Calculated properties

Crystal, Symmetry, System, Method, Result, experiment
double perovskite strontium nickel tungstate, I4/m, -, r²SCAN, density 6.99 g/cm3; energy above the convex hull of competing phases -35 meV per atom, "Sr2NiWO6 (tetragonal double perovskite, I4/m): density 6.97 g/cm³ (powder, nanostructure, 292 K, X-ray density, nanocrystalline, 49 nm crystallites, XRD Rietveld refinement)"
ReNiAs2, P21/m, no spin, r²SCAN, density 11.10 g/cm3; cohesive energy 4.59 eV/atom; density of states at the Fermi level 0.368 per eV per atom, -
TlLaF6, C2, -, GGA-PBEsol, density 7.35 g/cm3, -
RbMgSeBr, Pca21, -, r²SCAN, density 3.19 g/cm3; energy above the convex hull of competing phases 66 meV per atom; cohesive energy 3.24 eV/atom, -